Computed values

Task: estimate the r2SCAN+rVV10 result for the reaction MoH2(C5H5)* + H2 → MoH3* + CpH on AlN(0001), with NH2 on three in four of the top Al atoms and NH3 on the rest, carrying the product of N-H* + MoCp2H2 → N-MoH2(C5H5)* + CpH (1.00 nm² supercell) (remark: not checked against measurements; a higher saddle may lie on the way; a spin crossing wasn't calculated; the polar slab has an unscreened field; the precursor's own reaction is doubtful).
Answer: energy barrier with respect to the adsorbed state 1.28 eV and saddle-point energy relative to the isolated reactants 1.19 eV

Task: estimate the transition-state theory on optB88-vdW//r2SCAN+rVV10 result for the reaction N-H* + Ru(tmm)(CO)3 → N-Ru(CO)3(tmm·H)* (Ru(tmm)(CO)3 = tricarbonyl(trimethylenemethane)ruthenium) at a full inhibitor layer of pinacolborane (bound by HBpin + H* → BC6H12O2* + H2; 1.7 per nm²) on amorphous Si3N4 with 4.3 NH2 and 4.3 NH per nm² (1.16 nm² cell, gas at 10 Pa) (remark: not checked against measurements; its edge-sharing tetrahedra may be unusually reactive; one patch of a glass that a learned potential made; the slab has a lower form; with estimated vibrations).
Answer: Arrhenius activation energy of the reaction from the adsorbed state at 250 °C 1.23 eV, common logarithm of the forward reaction rate coefficient (per second, from the adsorbed state) at 250 °C 1.3, base-10 logarithm of the reverse rate coefficient in s⁻¹ at 250 °C 8.2 and log10 of the forward turnover frequency in s⁻¹ at 250 °C, neglecting the reverse reaction -5.9

Q: What does transition-state theory on rev-vdW-DF2//r2SCAN+rVV10 give for bis(1-dimethylamino-2-propoxo)copper adsorbed on amorphous SiO2 with 4.1 OH per nm² (1.45 nm² cell, gas at 10 Pa) (remark: not checked against measurements; one patch of a glass that a learned potential made; the slab has a lower form)?
A: The log10 θeq of the intact molecule at 250 °C, neglecting reactions is 0.0.

Q: What does transition-state theory on ωB97M-V//r2SCAN+rVV10 give for the reaction O-H* + Hf(NMe2)4 → O-Hf(NMe2)3* + HNMe2 (Hf(NMe2)4 = tetrakis(dimethylamido)hafnium) at a full inhibitor layer of pyrrole (bound by pyrrole + OH* → C4H4N* + H2O; 3.3 per nm²), less one molecule per cell, on amorphous HfO2 with 6.7 OH/nm² (supercell area 1.19 nm², p_gas = 10 Pa) (remark: not checked against measurements; one patch of a glass that a learned potential made; the top may be a constrained point on the way into the layer; with estimated vibrations)?
A: The log10(r_net / s⁻¹) per site at 250 °C, competing reactions neglected is 3.5 and the log10(r_net / s⁻¹) per site at 350 °C, competing reactions neglected is 2.0.

Q: What does HSE06-D3(BJ)//r2SCAN+rVV10 give for the reaction Ru(tmm)(CO)3 → C7H5O3Ru* + H* (by C-H scission; Ru(tmm)(CO)3 = tricarbonyl(trimethylenemethane)ruthenium) at a full inhibitor layer of ethanol (bound by EtOH + OH* → C2H5O* + H2O; 5.7 per nm²) on OH-covered wurtzite CoO(0001) (5.7 bridging OH/nm²) as a model for the native oxide on Co (1.40 nm² supercell) (remark: not checked against measurements; an unconfirmed saddle; the inhibitors move aside, over an unknown barrier)?
A: The saddle-point energy relative to the isolated reactants is 2.48 eV, the energy barrier with respect to the adsorbed state is 2.85 eV and the ETS(inhibited) − ETS(uninhibited), each at its best site is 2.22 eV.

Q: What does transition-state theory on optB88-vdW//r2SCAN+rVV10 give for Mo(CO)6 adsorbed on a full inhibitor layer of methanethiol (bound by MeSH → CH3S* + ½ H2; 6.2 per nm²) on clean TiN(100) (supercell area 1.78 nm², p_gas = 10 Pa) (remark: not checked against measurements; with estimated vibrations)?
A: The log10 θeq of the intact molecule at 250 °C, neglecting reactions is -8.4.

Q: What does transition-state theory on rev-vdW-DF2//r2SCAN+rVV10 give for MoO2Cl2 adsorbed on Mo(110) surface covered by half a monolayer of oxygen on triply coordinated sites in a (2×1) pattern (1.12 nm² supercell) (remark: not checked against measurements; a bond of the adsorbed molecule is much longer than in the gas)?
A: The molecular desorption activation energy from the local Arrhenius slope at 250 °C is 2.04 eV, the base-10 logarithm of the rate constant for desorption of the intact molecule in s⁻¹ at 150 °C is -6.1, the base-10 logarithm of the rate constant for desorption of the intact molecule in s⁻¹ at 250 °C is -1.4, the base-10 logarithm of the rate constant for desorption of the intact molecule in s⁻¹ at 350 °C is 1.7 and the base-10 logarithm of the rate constant for desorption of the intact molecule in s⁻¹ at 450 °C is 4.0.

Q: What does optB88-vdW//r2SCAN+rVV10 give for the reaction [C6H5N]H* + Mo(NMe2)4 → [C6H5N]Mo(NMe2)3* + HNMe2 (Mo(NMe2)4 = tetrakis(dimethylamido)molybdenum) at a full inhibitor layer of aniline (bound by aniline → C6H6N* + ½ H2; 2.7 per nm²), less one molecule per cell, on clean tungsten (110) surface (1.48 nm² supercell) (remark: not checked against measurements)?
A: The saddle-point energy relative to the isolated reactants is 0.01 eV, the ΔE, separated reactants → adsorbed products is -0.77 eV and the reaction energy between isolated reactants and isolated products is -0.86 eV.

Task: estimate the r2SCAN+rVV10 result for the reaction Ru(tmm)(CO)3 → Ru(tmm)(CO)2* + CO* (Ru(tmm)(CO)3 = tricarbonyl(trimethylenemethane)ruthenium) at a full inhibitor layer of octylphosphonic acid (bound by OctPO3H2 → PC8H18O3* + ½ H2; 5.7 per nm²) on bare Ru(0001) (1.57 nm² cell) (remark: not checked against measurements; a surface atom is drawn up, over an unknown barrier; an inhibitor lifts off the surface, over an unknown barrier; includes a rearrangement of the surface; other bonds change too; the top may be a constrained point on the way into the layer).
Answer: saddle-point energy relative to the isolated reactants 7.72 eV and ETS(inhibited) − ETS(uninhibited), each at its best site 11.66 eV

Task: estimate the transition-state theory on r2SCAN+rVV10 result for the reaction Ru(tmm)(CO)3 → C7H5O3Ru* + H* (by C-H scission; Ru(tmm)(CO)3 = tricarbonyl(trimethylenemethane)ruthenium) on bare Cu(110) (1.08 nm² cell, gas at 10 Pa) (remark: this method missed its lab check on sticking probabilities; a higher saddle may lie on the way; with estimated vibrations).
Answer: base-10 logarithm of the reverse rate coefficient in s⁻¹ at 250 °C 9.0 and log10 γ (γ = reaction probability per collision) at 250 °C 0.0

Task: estimate the transition-state theory on r2SCAN+rVV10 result for the reaction Ge-H* + SiCl4 → Ge-SiCl3* + HCl on Si0.5Ge0.5(100)(2×1) at 1 ML H coverage (one H on each dimer atom) (supercell area 1.22 nm², p_gas = 10 Pa) (remark: this method missed its lab check on sticking probabilities; one random arrangement of the alloy; other bonds change too; with estimated vibrations).
Answer: log10 of the pre-exponential factor for the reaction from the adsorbed state in s⁻¹ at 250 °C 12.2 and common logarithm of the forward reaction rate coefficient (per second, from the adsorbed state) at 250 °C -5.4

Task: estimate the r2SCAN+rVV10 result for tetrakis(tert-butoxo)hafnium adsorbed on 4H-SiC(0001) with 1 ML of H (one atop each surface Si) (1.56 nm² supercell) (remark: not checked against measurements; on the hexagonally stacked one of this polytype's two terraces).
Answer: ΔE_ads for the molecularly adsorbed state (negative = stable) -0.68 eV

Task: estimate the r2SCAN+rVV10 result for the reaction Ru(dmbd)(CO)3 → Ru(dmbd)(CO)2* + CO (Ru(dmbd)(CO)3 = tricarbonyl(2,3-dimethylbutadiene)ruthenium) on Si(110):H with one Si–H bond per top-layer atom (1.25 nm² supercell).
Answer: Ru–C separation at the saddle point for the bond that breaks 2.81 Å, lower limit of the transition-state imaginary frequency 75 1/cm and ZPE correction to ETS (reference: separated reactants) -0.05 eV

Q: What does r2SCAN+rVV10 give for the reaction Ru(PhEt)* + H2 → Ru(H2)* + PhEt on amorphous WO3 with 4.1 OH per nm² (a model of tungsten's native oxide), carrying the product of Ru(PhEt)(Et-chd) → Ru(PhEt)* + Et-chd (1.46 nm² supercell) (remark: one patch of a glass that a learned potential made; the precursor's own reaction is doubtful; the saddle covers only an earlier part of the step)?
A: The net Bader charge of the reacting Ru atom at the TS is 1.01 e.

Q: What does transition-state theory on optB88-vdW//r2SCAN+rVV10 give for the reaction Ru(acac)3 → Ru(acac)2* + acac* (Ru(acac)3 = tris(acetylacetonato)ruthenium) on pristine cubic TaN(100), distorted (supercell area 1.54 nm², p_gas = 10 Pa) (remark: r2SCAN+rVV10 missed its lab check on sticking probabilities; a structure isn't fully relaxed; from a constrained structure, not a true saddle; its electronic state is in doubt; the ideal slab's distortion is peculiar to this cell; with estimated vibrations)?
A: The log10 γ (γ = reaction probability per collision) at 250 °C is 0.0.

Q: What does optB88-vdW//r2SCAN+rVV10 give for the reaction MoOF3* + H2 → MoHOF2* + HF on product state of O-H* + MoOF4 → O-MoOF3* + HF on hydroxylated monoclinic ZrO2(-111) (4.5 bridging OH nm⁻²) (1.33 nm² supercell) (remark: not checked against measurements; includes a rearrangement of the surface; the saddle may be that of another motion)?
A: The energy barrier with respect to the adsorbed state is 1.30 eV.